Crystal & System & Theory & Remark & Quadrupole coupling C_Q of ¹⁷O [MHz] \\
\hline
amorphous Ga-Zn oxide (Ga:Zn = 2:1) & O atom (bonded to 2 Ga and 1 Zn; 3.01 Å from the defect) (the lower in coupling of 2 such) at an O vacancy holding one H (charge +1; as H on metal; the missing O was bonded to 2 Ga and 1 Zn; nearest metals Ga at 1.7 Å, Zn at 3.0 Å, Ga at 3.0 Å, Ga at 3.2 Å and Ga at 3.5 Å) & LAK on r²SCAN geometries & such values missed their lab check; a learned potential made the glass; includes a lasting rearrangement of the glass & 4.81 \\